Simulation summary

Compound & Symmetry & System & Functional & min. optical phonon freq. at Γ (imag. as negative) [cm^-1] \\
\hline
Sc$_2$SbBi & P6$_3$/mmc, #194 & external pressure of 4 GPa & HSE06 hybrid DFT & 62.97 \\
MgScPtAu & F-43m & - & HSE06 hybrid DFT & 63.30 \\